DFT results

amorphous ternary oxide containing indium and gallium in a mole ratio of 2 to 1, O atom (neighbours In at 2.11 Å (which has 5 O), In at 2.12 Å (6 O), In at 2.29 Å (5 O), In at 2.57 Å (6 O); 2.57 Å from the defect) at an O vacancy (charge 0; the missing O was bonded to 3 In; nearest metals In at 1.6 Å, In at 1.9 Å, In at 2.3 Å, In at 3.3 Å and In at 3.5 Å) | r²SCAN (remark: not checked against measurements; a learned potential made the glass; with the core hole its sign may differ) | O 1s BE shift (initial state only) vs. mean O BE of the defect-free film: 0.43 eV | initial-state O 1s core-level shift (CLS) from the same atom's binding energy in the pristine structure: 0.37 eV
InGaZnO4 in the amorphous phase, In atom (bonded to 5 O; 3.44 Å from the defect) at interstitial H (charge +1; as a hydroxyl; nearest metals Zn at 2.6 Å, In at 2.6 Å, Ga at 2.6 Å, In at 2.7 Å and Zn at 2.8 Å) | LAK on r²SCAN geometries (remark: such values missed their lab check, which had only other elements; a learned potential made the glass; includes a lasting rearrangement of the glass) | ¹¹⁵In C_Q: -171 MHz